First-principles data

Task: estimate the r2SCAN+rVV10 result for the band of the N-C stretch of CH3 bonded to N (mixed with the N-C stretch of CH2 bonded to C and N; C-C stretch of CH3 bonded to C; the highest in wavenumber of 3 such; one mode per cell) at the reacting site after the step N-H* + Hf(NEtMe)4 → N-Hf(NEtMe)3* + HNEtMe on AlN(10-10) with all Al on-top sites singly occupied by NH2 and all N on-top sites by H (0.9 nm² cell) (remark: noisy force constants; the product may have lower forms).
Answer: Cartesian force constant between the bond's two atoms (along the bond) 19.6 eV/Å² and share of the named motion in the band 46 %